{"compound": "non-crystalline B0.43Si0.32Ba0.25Ox", "method": "r²SCAN with HSE06's shift", "remark": "a learned potential made the glass", "calculated Tauc gap [eV]": 6.58, "refractive index at 633 nm": 1.602}
{"compound": "amorphous Co80B12Nb8", "method": "DFT (r2SCAN)", "remark": "a learned potential made the glass", "density [g/cm³]": 8.611, "mean coordination": 12.3, "mean bond length [Å]": 2.487, "formation energy [eV/atom]": 0.0543}